Simulation summary

| Formula | Space group | Method | Result |
|---|---|---|---|
| MgLa4Ag2Zn | R-3m | PBEsol+SOC | average DOS within approximately ±0.2 eV of the Fermi level 1.186 states/eV per atom |
| Sc2CoNiO6 | P21/c | DFT-r2SCAN | atomic volume 10 Å³/atom |